DFT results

Formula, Space group, Case, Functional, Remark, Surface energy σ [J/m^2]
TaTiRu2 (1 1 0), P4/mmm, 6.5 Å thick film, PW91, doubtful: it includes the strain energy of another functional's geometry, 2.20